Relaxed structures from a DFT study of Ag on Ge's site at the 90° Shockley partial in Ge (Fd-3m)

They can include metastable forms and reference structures, such as a clean host or a free molecule. Learned potentials proposed many of the starting structures, and made any amorphous part.

The defect in the dipole's cell (AgGe575, charge +1), relaxed in r2SCAN:
576
Lattice="19.6782 -19.7375 0.0104 21.9969 19.7375 -0.0297 0 0 16.0607" pbc="T T T"
Ge 22.774 -16.016 0.005
Ge 22.686 -13.557 0.006
Ge 18.032 -12.748 0.004
Ge 24.966 -12.691 0.007
Ge 11.003 -10.299 0.01
Ge 18.013 -10.279 0.006
Ge 24.945 -10.248 0.007
Ge 20.339 -9.454 0.007
Ge 20.379 -6.991 0.012
Ge 27.274 -6.991 0.008
Ge 15.735 -6.163 0.003
Ge 22.706 -6.162 0.011
Ge 29.581 -6.207 0.032
Ge 8.616 -6.142 0.003
Ge 15.842 -3.691 0.006
Ge 22.823 -3.702 0.016
Ge 3.829 -2.875 0.008
Ge 18.218 -2.883 0.01
Ge 25.157 -2.869 0.014
Ge 18.534 -0.43 0.018
Ge 25.448 -0.418 0.004
Ge 1.115 0.415 0.006
Ge 20.872 0.414 0.005
Ge 21.153 2.867 0.012
Ge 28.144 2.855 0.021
Ge 14.357 3.018 0.019
Ge 23.496 3.703 0.017
Ge 16.661 3.758 0.009
Ge 30.62 6.124 0.033
Ge 16.723 6.194 0.006
Ge 23.609 6.164 0.007
Ge 32.978 6.928 -0.014
Ge 19.029 6.998 0.001
Ge 25.947 6.981 0.012
Ge 19.052 9.445 -0.004
Ge 25.982 9.449 -0.002
Ge 12.155 9.461 -0.014
Ge 14.457 10.244 0.011
Ge 21.354 10.277 -0.01
Ge 28.315 10.264 0.004
Ge 14.437 12.68 0.037
Ge 21.319 12.734 -0.021
Ge 28.293 12.744 -0.013
Ge 16.73 13.476 -0.021
Ge 23.622 13.565 -0.022
Ge 29.643 -3.764 0.065
Ge 31.946 -3.017 0.124
Ge 3.484 -0.411 0.067
Ge 7.945 0.452 0.066
Ge 30.542 3.629 0.076
Ge 13.928 0.639 0.279
Ge 32.379 -0.661 0.716
Ge 11.605 0.649 1.306
Ge 34.737 -0.625 1.693
Ge 11.038 3.002 1.843
Ge 12.202 -6.083 1.941
Ge 12.24 -3.576 1.875
Ge 39.306 0.407 1.913
Ge 8.71 7.068 1.94
Ge 17.015 -16.862 1.993
Ge 19.315 -16.021 2.005
Ge 19.218 -13.563 2.008
Ge 26.117 -13.523 1.998
Ge 14.491 -12.803 2.009
Ge 21.523 -12.735 2.01
Ge 14.497 -10.303 2.005
Ge 21.497 -10.277 2.012
Ge 28.375 -10.247 1.987
Ge 16.837 -9.468 2.016
Ge 30.69 -9.5 2.007
Ge 9.837 -9.435 2.021
Ge 23.801 -9.44 2.016
Ge 30.689 -7.082 2.02
Ge 16.879 -6.987 2.022
Ge 23.835 -6.988 2.02
Ge 9.847 -6.924 2.007
Ge 19.225 -6.173 2.022
Ge 26.145 -6.169 2.015
Ge 5.036 -3.685 2.022
Ge 19.339 -3.705 2.029
Ge 26.242 -3.715 2.027
Ge 35.222 -3.012 1.981
Ge 21.69 -2.877 2.023
Ge 7.359 -2.824 2.035
Ge 14.686 -2.818 1.992
Ge 21.95 -0.42 2.028
Ge 28.75 -0.439 2.044
Ge 24.303 0.42 2.009
Ge 4.254 2.89 2.005
Ge 17.721 2.874 2.02
Ge 24.633 2.872 2.029
Ge 34.141 3.519 1.986
Ge 20.042 3.698 2.022
Ge 27.011 3.677 2.046
Ge 6.5 3.771 1.976
Ge 13.269 3.895 2
Ge 34.145 6.045 1.985
Ge 20.148 6.155 2.01
Ge 27.111 6.152 2.024
Ge 13.296 6.302 2.011
Ge 15.608 7.025 2.011
Ge 22.466 6.992 2.013
Ge 29.501 9.446 2.018
Ge 15.615 9.453 2.015
Ge 22.503 9.454 2.002
Ge 17.911 10.263 2.005
Ge 24.822 10.283 2.002
Ge 17.876 12.703 1.998
Ge 24.798 12.75 1.991
Ge 20.156 13.553 1.983
Ge 27.118 13.583 1.994
Ge 20.055 16.006 1.968
Ge 22.331 16.849 1.97
Ge 21.975 19.307 1.956
Ge 32.978 -6.295 2.084
Ge 32.971 -3.872 2.14
Ge 28.55 -2.909 2.061
Ge 15.184 -0.384 2.09
Ge 4.66 0.438 2.073
Ge 17.502 0.417 2.05
Ge 31.676 2.754 2.109
Ge 29.47 6.947 2.056
Ge 7.076 -0.353 2.189
Ge 31.041 0.348 2.458
Ge 11.745 -0.355 3.611
Ge 35.768 0.354 3.772
Ge 11.136 -2.765 3.91
Ge 38.174 -0.442 3.896
Ge 9.88 3.854 3.863
Ge 9.867 6.278 3.924
Ge 20.495 -16.85 4.012
Ge 22.776 -16.01 4.02
Ge 15.718 -13.585 4.01
Ge 22.679 -13.559 4.018
Ge 18.039 -12.752 4.016
Ge 24.968 -12.728 4.015
Ge 11.006 -10.302 4.022
Ge 18.018 -10.284 4.018
Ge 24.934 -10.283 4.018
Ge 20.34 -9.461 4.02
Ge 27.227 -9.466 4.003
Ge 13.335 -9.43 4.004
Ge 20.379 -6.999 4.024
Ge 27.235 -7.038 4.019
Ge 13.356 -6.924 3.984
Ge 29.544 -6.307 4.019
Ge 22.699 -6.167 4.027
Ge 8.686 -6.053 4.026
Ge 15.719 -6.132 4.028
Ge 29.571 -3.9 4.04
Ge 36.343 -3.773 4.01
Ge 15.798 -3.65 4.039
Ge 22.809 -3.71 4.03
Ge 8.673 -3.53 4.018
Ge 3.802 -2.882 4.015
Ge 18.195 -2.867 4.041
Ge 25.13 -2.884 4.032
Ge 3.454 -0.42 4.013
Ge 25.342 -0.425 4.039
Ge 1.119 0.423 3.973
Ge 27.651 0.383 4.033
Ge 35.475 2.821 3.958
Ge 14.292 2.908 3.986
Ge 21.158 2.868 4.034
Ge 7.612 3.02 4.01
Ge 16.607 3.701 4.023
Ge 23.5 3.704 4.036
Ge 37.797 3.682 3.969
Ge 16.702 6.154 4.016
Ge 23.615 6.171 4.022
Ge 32.991 6.924 4.005
Ge 19.012 6.97 4.016
Ge 25.955 6.995 4.025
Ge 12.156 7.066 4.017
Ge 19.045 9.42 4.005
Ge 12.155 9.485 4.023
Ge 25.999 9.473 4.012
Ge 14.47 10.231 4.029
Ge 21.343 10.267 4.007
Ge 28.337 10.306 4.017
Ge 21.312 12.726 3.992
Ge 28.339 12.803 4.002
Ge 16.727 13.518 4.003
Ge 23.612 13.557 3.993
Ge 23.507 16.015 3.979
Ge 18.908 16.845 3.973
Ge 18.502 -0.414 4.106
Ge 14.041 0.444 4.072
Ge 20.869 0.414 4.071
Ge 28.151 2.819 4.068
Ge 30.593 3.58 4.149
Ge 30.636 6.087 4.08
Ge 14.462 12.652 4.053
Ge 31.803 -3.011 4.154
Ge 8.042 0.631 4.292
Ge 31.219 -0.667 4.719
Ge 10.354 0.64 5.339
Ge 28.931 -0.645 5.823
Ge 34.916 -0.456 5.888
Ge 39.35 0.412 5.904
Ge 10.916 2.982 5.872
Ge 17.008 -16.864 6.012
Ge 19.31 -16.028 6.022
Ge 19.216 -13.567 6.027
Ge 26.113 -13.509 6.038
Ge 14.549 -12.742 6.019
Ge 21.52 -12.742 6.029
Ge 14.527 -10.263 6.01
Ge 21.489 -10.284 6.031
Ge 28.381 -10.257 6.005
Ge 23.793 -9.457 6.026
Ge 30.683 -9.464 6.037
Ge 9.838 -9.443 6.032
Ge 16.861 -9.447 6.024
Ge 16.896 -6.977 6.025
Ge 23.819 -7.009 6.034
Ge 30.684 -7.042 6.045
Ge 9.847 -6.935 6.03
Ge 19.239 -6.167 6.032
Ge 26.124 -6.204 6.028
Ge 12.197 -6.091 6.008
Ge 26.19 -3.767 6.043
Ge 5.016 -3.699 6.017
Ge 19.354 -3.706 6.038
Ge 12.228 -3.586 5.986
Ge 28.493 -3.026 6.029
Ge 21.703 -2.874 6.043
Ge 35.183 -2.929 5.993
Ge 7.32 -2.817 6.013
Ge 4.255 2.902 6.019
Ge 17.704 2.869 6.039
Ge 24.634 2.876 6.048
Ge 13.227 3.741 6.003
Ge 20.035 3.69 6.038
Ge 34.306 3.663 6.008
Ge 6.508 3.793 6.038
Ge 20.144 6.15 6.027
Ge 34.227 6.141 6.005
Ge 13.264 6.188 6.01
Ge 27.108 6.16 6.037
Ge 8.724 7.047 5.958
Ge 15.577 6.972 6.024
Ge 22.463 6.984 6.029
Ge 15.606 9.408 6.026
Ge 22.5 9.447 6.015
Ge 29.498 9.456 6.029
Ge 17.903 10.237 6.007
Ge 24.818 10.274 6.017
Ge 17.884 12.679 5.99
Ge 24.79 12.741 6.003
Ge 20.159 13.552 5.996
Ge 27.107 13.572 6.004
Ge 20.072 16.01 5.981
Ge 22.348 16.854 5.987
Ge 22.033 19.319 5.956
Ge 32.989 -6.285 6.059
Ge 32.971 -3.865 6.095
Ge 14.644 -2.817 6.074
Ge 6.791 -0.38 6.119
Ge 21.997 -0.423 6.068
Ge 4.482 0.433 6.05
Ge 17.334 0.423 6.12
Ge 24.331 0.422 6.072
Ge 31.984 2.8 6.124
Ge 27.004 3.688 6.053
Ge 29.462 6.963 6.056
Ge 14.904 -0.348 6.214
Ge 32.646 0.387 6.343
Ge 10.221 -0.387 7.619
Ge 10.857 -2.8 7.915
Ge 38.348 -0.441 7.943
Ge 27.995 0.343 7.942
Ge 36.051 0.38 7.868
Ge 9.882 3.842 7.912
Ge 20.489 -16.853 8.036
Ge 22.773 -16.016 8.038
Ge 15.73 -13.565 8.033
Ge 22.685 -13.557 8.037
Ge 18.048 -12.736 8.038
Ge 24.966 -12.69 8.037
Ge 11.01 -10.294 8.041
Ge 18.022 -10.268 8.039
Ge 24.944 -10.247 8.037
Ge 13.347 -9.454 8.021
Ge 20.345 -9.448 8.04
Ge 27.247 -9.429 8.013
Ge 13.384 -6.963 8
Ge 20.383 -6.985 8.046
Ge 27.275 -6.988 8.035
Ge 15.74 -6.158 8.036
Ge 22.709 -6.159 8.046
Ge 29.582 -6.191 8.049
Ge 8.616 -6.14 8.034
Ge 36.353 -3.811 7.962
Ge 8.531 -3.662 8.023
Ge 15.847 -3.687 8.042
Ge 3.831 -2.871 8.041
Ge 18.225 -2.879 8.049
Ge 25.562 -0.428 8.011
Ge 1.115 0.417 8.043
Ge 28.219 2.816 8.014
Ge 35.519 2.815 8.013
Ge 7.662 2.923 8.022
Ge 21.158 2.866 8.05
Ge 37.819 3.704 8.009
Ge 16.658 3.759 8.042
Ge 30.654 6.087 8.044
Ge 16.722 6.195 8.037
Ge 23.609 6.162 8.04
Ge 9.858 6.267 7.968
Ge 32.999 6.935 8.012
Ge 12.158 7.039 8.013
Ge 19.027 6.998 8.031
Ge 25.948 6.978 8.043
Ge 19.053 9.444 8.02
Ge 25.982 9.449 8.029
Ge 12.157 9.466 8.019
Ge 14.47 10.22 8.032
Ge 21.353 10.281 8.02
Ge 28.313 10.27 8.033
Ge 14.462 12.646 8.035
Ge 21.32 12.738 8.007
Ge 28.291 12.749 8.017
Ge 16.739 13.491 7.985
Ge 23.622 13.569 8.01
Ge 23.526 16.03 8.001
Ge 18.915 16.83 7.98
Ge 22.824 -3.697 8.056
Ge 29.635 -3.745 8.065
Ge 31.954 -3.008 8.131
Ge 25.157 -2.87 8.052
Ge 3.483 -0.408 8.101
Ge 18.549 -0.427 8.066
Ge 20.895 0.412 8.067
Ge 7.938 0.452 8.095
Ge 14.354 3.018 8.05
Ge 30.63 3.574 8.073
Ge 23.501 3.699 8.055
Ge 13.925 0.639 8.311
Ge 32.503 -0.646 8.57
Ge 11.6 0.649 9.336
Ge 34.794 -0.661 9.666
Ge 12.239 -3.575 9.906
Ge 11.035 3.002 9.873
Ge 17.023 -16.859 10.043
Ge 19.321 -16.017 10.047
Ge 19.223 -13.558 10.045
Ge 26.118 -13.518 10.029
Ge 14.5 -12.797 10.04
Ge 21.528 -12.73 10.044
Ge 14.503 -10.298 10.037
Ge 21.502 -10.271 10.045
Ge 28.375 -10.238 10.018
Ge 16.842 -9.463 10.049
Ge 30.687 -9.485 10.04
Ge 9.839 -9.435 10.049
Ge 23.808 -9.432 10.048
Ge 30.688 -7.054 10.047
Ge 9.847 -6.924 10.037
Ge 26.157 -6.157 10.046
Ge 12.202 -6.083 9.973
Ge 35.252 -3.045 9.98
Ge 14.685 -2.817 10.024
Ge 39.348 0.414 9.987
Ge 4.254 2.893 10.039
Ge 24.669 2.864 10.048
Ge 34.166 3.524 10.013
Ge 27.053 3.648 10.041
Ge 6.501 3.774 10.008
Ge 13.266 3.895 10.031
Ge 27.127 6.133 10.037
Ge 34.158 6.051 10.014
Ge 20.146 6.159 10.041
Ge 13.295 6.302 10.042
Ge 15.608 7.024 10.045
Ge 22.464 6.994 10.043
Ge 8.712 7.072 9.972
Ge 29.505 9.44 10.034
Ge 15.616 9.452 10.046
Ge 22.501 9.456 10.032
Ge 17.912 10.262 10.025
Ge 24.821 10.284 10.031
Ge 17.877 12.701 10.009
Ge 24.797 12.751 10.022
Ge 20.158 13.55 10.014
Ge 27.117 13.584 10.026
Ge 20.059 16.001 9.995
Ge 22.335 16.848 10.006
Ge 22.003 19.309 10.016
Ge 16.885 -6.981 10.056
Ge 23.846 -6.98 10.053
Ge 33.002 -6.358 10.074
Ge 19.233 -6.167 10.057
Ge 33.017 -3.948 10.095
Ge 5.034 -3.683 10.055
Ge 19.352 -3.699 10.068
Ge 26.266 -3.703 10.06
Ge 21.709 -2.87 10.067
Ge 28.578 -2.894 10.082
Ge 7.357 -2.824 10.067
Ge 15.181 -0.383 10.122
Ge 22.036 -0.419 10.07
Ge 28.928 -0.447 10.077
Ge 4.658 0.439 10.109
Ge 17.496 0.42 10.083
Ge 24.439 0.403 10.052
Ge 31.736 2.718 10.13
Ge 17.72 2.878 10.053
Ge 20.041 3.702 10.053
Ge 29.482 6.938 10.053
Ge 7.074 -0.352 10.222
Ge 31.26 0.252 10.415
Ge 11.742 -0.355 11.639
Ge 35.703 0.297 11.817
Ge 11.133 -2.765 11.94
Ge 38.153 -0.463 11.935
Ge 9.881 3.855 11.895
Ge 15.704 -13.602 12.045
Ge 24.98 -12.71 12.048
Ge 13.334 -9.432 12.035
Ge 27.252 -9.429 12.035
Ge 13.356 -6.925 12.015
Ge 36.353 -3.818 12.017
Ge 8.672 -3.531 12.048
Ge 1.132 0.427 12.027
Ge 35.436 2.779 12.004
Ge 14.292 2.909 12.015
Ge 7.613 3.021 12.041
Ge 23.515 3.7 12.05
Ge 37.767 3.66 12.012
Ge 23.62 6.168 12.044
Ge 9.866 6.28 11.956
Ge 32.99 6.925 12.028
Ge 19.01 6.977 12.046
Ge 25.963 6.986 12.039
Ge 12.156 7.067 12.046
Ge 19.04 9.427 12.036
Ge 26.001 9.465 12.033
Ge 21.342 10.267 12.038
Ge 28.339 10.299 12.038
Ge 21.309 12.725 12.026
Ge 28.34 12.796 12.028
Ge 16.733 13.488 12.024
Ge 23.61 13.554 12.026
Ge 23.503 16.012 12.015
Ge 18.907 16.83 12.001
Ge 20.503 -16.846 12.051
Ge 22.785 -16.002 12.056
Ge 22.689 -13.546 12.051
Ge 18.03 -12.76 12.05
Ge 11.007 -10.301 12.052
Ge 18.017 -10.289 12.051
Ge 24.953 -10.257 12.05
Ge 20.342 -9.46 12.053
Ge 20.39 -6.995 12.058
Ge 27.278 -6.983 12.051
Ge 22.716 -6.156 12.061
Ge 29.59 -6.213 12.056
Ge 8.685 -6.054 12.055
Ge 15.718 -6.133 12.059
Ge 29.691 -3.758 12.07
Ge 22.845 -3.697 12.07
Ge 15.798 -3.65 12.069
Ge 31.973 -2.987 12.061
Ge 3.8 -2.884 12.051
Ge 18.195 -2.865 12.07
Ge 25.181 -2.863 12.075
Ge 3.463 -0.42 12.058
Ge 18.512 -0.412 12.127
Ge 25.522 -0.416 12.106
Ge 14.036 0.445 12.1
Ge 20.887 0.414 12.082
Ge 27.91 0.388 12.131
Ge 28.18 2.846 12.089
Ge 21.168 2.87 12.056
Ge 30.584 3.609 12.126
Ge 16.606 3.706 12.055
Ge 30.637 6.107 12.083
Ge 16.7 6.159 12.051
Ge 12.152 9.49 12.051
Ge 14.469 10.228 12.063
Ge 14.455 12.653 12.083
Ge 8.044 0.632 12.323
Ag 32.605 -0.502 12.418
Ge 10.356 0.641 13.37
Ge 34.733 -0.625 13.891
Ge 39.314 0.4 13.941
Ge 10.918 2.983 13.902
Ge 16.997 -16.872 14.043
Ge 14.506 -12.785 14.049
Ge 14.506 -10.292 14.04
Ge 28.382 -10.251 14.036
Ge 12.195 -6.092 14.038
Ge 5.018 -3.705 14.048
Ge 12.226 -3.587 14.014
Ge 35.233 -3.017 14.032
Ge 7.32 -2.819 14.043
Ge 34.196 3.569 14.039
Ge 13.229 3.741 14.031
Ge 34.169 6.079 14.035
Ge 13.265 6.189 14.039
Ge 8.726 7.05 13.989
Ge 22.501 9.445 14.044
Ge 17.901 10.237 14.044
Ge 24.821 10.268 14.043
Ge 17.874 12.677 14.032
Ge 24.792 12.735 14.032
Ge 20.151 13.547 14.031
Ge 27.109 13.564 14.033
Ge 20.058 16.004 14.018
Ge 22.337 16.85 14.021
Ge 22.014 19.314 13.994
Ge 19.304 -16.03 14.055
Ge 19.215 -13.567 14.058
Ge 26.116 -13.505 14.069
Ge 21.523 -12.735 14.06
Ge 21.5 -10.273 14.062
Ge 16.844 -9.466 14.054
Ge 30.681 -9.461 14.064
Ge 9.836 -9.444 14.061
Ge 23.809 -9.433 14.057
Ge 16.888 -6.99 14.054
Ge 23.853 -6.976 14.066
Ge 30.681 -7.031 14.077
Ge 9.846 -6.936 14.059
Ge 32.977 -6.282 14.093
Ge 19.234 -6.174 14.061
Ge 26.169 -6.147 14.063
Ge 32.978 -3.845 14.114
Ge 19.353 -3.711 14.063
Ge 26.294 -3.69 14.078
Ge 21.705 -2.875 14.067
Ge 28.636 -2.897 14.093
Ge 14.64 -2.817 14.101
Ge 29.129 -0.466 14.142
Ge 22.005 -0.423 14.075
Ge 4.494 0.435 14.086
Ge 17.328 0.424 14.136
Ge 24.344 0.425 14.068
Ge 4.261 2.904 14.051
Ge 17.707 2.869 14.064
Ge 24.634 2.879 14.069
Ge 20.038 3.693 14.06
Ge 27 3.698 14.072
Ge 6.513 3.796 14.07
Ge 20.145 6.154 14.054
Ge 27.103 6.166 14.061
Ge 15.574 6.98 14.059
Ge 22.467 6.982 14.053
Ge 29.459 6.964 14.077
Ge 15.598 9.421 14.068
Ge 29.496 9.455 14.054
Ge 6.798 -0.38 14.152
Ge 14.9 -0.349 14.238
Ge 31.79 2.8 14.158
Ge 31.624 0.334 14.588
Ge 10.226 -0.387 15.65
Ge 35.869 0.354 15.845
Ge 10.858 -2.801 15.945
Ge 38.23 -0.452 15.941
Ge 9.884 3.842 15.943
Ge 13.34 -9.46 16.05
Ge 27.246 -9.432 16.045
Ge 13.38 -6.969 16.028
Ge 36.342 -3.836 16.041
Ge 27.819 0.4 16.04
Ge 35.463 2.801 16.03
Ge 37.783 3.684 16.029
Ge 9.859 6.266 15.998
Ge 12.159 7.036 16.039
Ge 23.523 16.025 16.03
Ge 18.893 16.828 16.018
Ge 20.491 -16.855 16.061
Ge 15.708 -13.584 16.06
Ge 8.533 -3.663 16.052
Ge 7.666 2.922 16.053
